Computed values

SnSb11 [P3m1], Bi substituting for Sn, 1 in 4
functional: r2SCAN
substitution energy: -0.09 eV

monoclinic Ca5SrTe6 [C2/m], Bi substituting for Te (Bi_Te) (site 1 of 2), substitution level 1/18
functional: SevenNet-l3i5+D3(BJ) (machine-learned potential)
substitution energy: 2.18 eV

hexagonal Ni3Mn [P63/mmc], Co substituting for Mn (Co_Mn), substitution level 1/6
functional: AM05
remark: doubtful: it includes the strain energy of another functional's geometry
substitution energy: -0.04 eV

tetragonal ZnCu2GeTe4 [I-4], Sn substituting for Cu (Sn_Cu) (site 1 of 2), substitution level 1/10
functional: optB88-vdW
remark: doubtful: it includes the strain energy of another functional's geometry
substitution energy: 0.90 eV

monoclinic NbOI3 [C2], Mo substituting for Nb (Mo_Nb), substitution level 1/6
functional: r2SCAN+rVV10
substitution energy: 2.14 eV

orthorhombic Ta2SrBaO7 [Immm], F substituting for O (F_O) (site 4 of 5), substitution level 1/28
functional: SevenNet-0 (machine-learned potential)
substitution energy: 0.02 eV

rhombohedral Al2S3 [R-3], Si substituting for Al (Si_Al) (site 2 of 3), substitution level 1/16
functional: PBEsol
substitution energy: 2.42 eV

ZrTiNb2N4 [P3m1], O substituting for N (next to 3 Nb and 3 Ti), 1 in 16
functional: SevenNet-0 (machine-learned potential)
substitution energy: -1.22 eV

tetragonal InSc2S4 [I41/amd], O substituting for S (O_S), substitution level 1/16
functional: MACE-MPA-0 (machine-learned potential)
substitution energy: -2.74 eV

orthorhombic TiMg2O4 [Pbam], vanadium substituting for Ti, substitution level 1/4
functional: PBEsol
substitution energy: 2.43 eV

trigonal Pt3TiS8 [P-3m1], Sb substituting for Pt (Sb_Pt) (site 1 of 2), substitution level 1/12
functional: PET-OMat-S+D3(BJ) (machine-learned potential)
substitution energy: 0.84 eV

rhombohedral SnGe3 [R-3m], Si substituting for Sn (Si_Sn), substitution level 1/8
functional: LAK
substitution energy: 0.15 eV

Cd2ZnSSe2 [Pm], I substituting for Se (site 3 of 4), 1 in 8
functional: SCAN+rVV10
remark: doubtful: it includes the strain energy of another functional's geometry
substitution energy: 1.34 eV

monoclinic Mo4TaS6Se4 [Cm], I substituting for Se (I_Se) (site 2 of 4), substitution level 1/8
functional: PET-OMat-S (machine-learned potential)
remark: doubtful: it includes the strain energy of another functional's geometry
substitution energy: 0.99 eV

AuF2 [Cmce], Cu substituting for Au, 1 in 8
functional: vdW-DF
substitution energy: -1.94 eV

monoclinic Au3BaGe [C2/m], Ni substituting for Au (Ni_Au) (4-fold site), substitution level 1/18
functional: SevenNet-l3i5 (machine-learned potential)
substitution energy: 0.73 eV

hexagonal AlIn2As3 [P63mc], Cd substituting for In (Cd_In) (site 1 of 2), substitution level 1/16
functional: LDA
remark: doubtful: it includes the strain energy of another functional's geometry
substitution energy: 0.71 eV

anti-ReO3 Cu3N, Mo substituting for Cu (Mo_Cu), substitution level 1/24
functional: r2SCAN+rVV10
substitution energy: 2.16 eV

RuPt2Al4 [R-3m], Ag substituting for Pt, 1 in 8
functional: PET-OMat-S (machine-learned potential)
substitution energy: 2.24 eV

Y4SiAs2Se [I-4m2], P substituting for As (site 2 of 2), 1 in 8
functional: PBEsol
substitution energy: -0.19 eV

Ta5V5Ge6 [Amm2], Sn substituting for Ge (site 2 of 4), 1 in 12
functional: PBEsol
substitution energy: 1.59 eV

trigonal SnGeSe3 [P-31m], Bi substituting for Sn (Bi_Sn), substitution level 1/6
functional: MACE-MPA-0 (machine-learned potential)
remark: doubtful: it includes the strain energy of another functional's geometry
substitution energy: -0.20 eV

purple plague (Al2Au), Cu substituting for Al (Cu_Al), substitution level 1/32
functional: LDA
remark: doubtful: it includes the strain energy of another functional's geometry
substitution energy: 1.11 eV

La5Ni5Cu2 [C2/m], Sr substituting for La (11-fold site), 1 in 15
functional: r2SCAN
substitution energy: 0.90 eV